Task: estimate the Stillinger-Weber (force field) result for CdHg4Se4Te (space group Imm2) (remark: without LO-TO splitting).
Answer: maximum zone-center phonon frequency (no LO-TO splitting) 236 cm-1

Q: What does DFT-PBE give for MgHg4S5 (space group R3m) (remark: without LO-TO splitting)?
A: The maximum zone-center phonon frequency (no LO-TO splitting) is 338 cm-1.

Q: What does DFT-PBE give for Hf4CN3 (space group C2/m) (remark: without LO-TO splitting)?
A: The maximum zone-center phonon frequency (no LO-TO splitting) is 619 cm-1.

Q: What does PET-OMat-S (machine-learned potential) give for CaLa5 (space group C2/m) (remark: without LO-TO splitting)?
A: The maximum zone-center phonon frequency (no LO-TO splitting) is 144 cm-1.

Q: What does PET-OMAD-S+D3(BJ) (machine-learned potential) give for YAgSe2 (space group P3m1) (remark: without LO-TO splitting)?
A: The maximum zone-center phonon frequency (no LO-TO splitting) is 221 cm-1.

Q: What does PET-MAD-S 1.6 (machine-learned potential) give for In2GaSb2Bi (space group Imm2) (remark: without LO-TO splitting)?
A: The maximum zone-center phonon frequency (no LO-TO splitting) is 192 cm-1.

Q: What does DFT-PBEsol give for TaNb4Ru5 (space group C2/m) (remark: without LO-TO splitting)?
A: The maximum zone-center phonon frequency (no LO-TO splitting) is 247 cm-1.

Q: What does DFT-r2SCAN give for LaCu2InO4 (space group C2/m) (remark: without LO-TO splitting)?
A: The maximum zone-center phonon frequency (no LO-TO splitting) is 664 cm-1.